According to r2SCAN meta-GGA, K3OBr [Pm-3m] has a crystallographic density D_x of 2.53 g/cm³, an energy above the lowest-energy combination of other phases of 2 meV/atom and an atomisation energy per atom of 2.85 eV per atom. At the vdW-DF-cx level, Tl2PtSe4 [I4/m] shows a crystallographic density D_x of 7.62 g/cm³ and an energy above the lowest-energy combination of other phases of 125 meV/atom.